| Compound | Symmetry | Theory | Result |
|---|---|---|---|
| Sc4In3Ge | Pmm2 | r²SCAN | n(Sc 3d) per atom summed over filled states 1.8; EF-referenced center of mass of the occupied Sc 3d partial DOS -1.36 eV; n(In 5s) per atom summed over filled states 1.2; EF-referenced center of mass of the occupied In 5s partial DOS -5.72 eV; n(In 5p) per atom summed over filled states 2.5; EF-referenced center of mass of the occupied In 5p partial DOS -2.22 eV |
| orthorhombic BaYCuS3 | Cmcm | r²SCAN | modulus of elasticity in shear 30.9 GPa; Young's modulus (Y) 78.9 GPa; Poisson ratio 0.27; ρ_calc 4.61 g/cm3; modulus of hydrostatic compression 58.0 GPa; elastic anisotropy index Aᵁ 1.4 |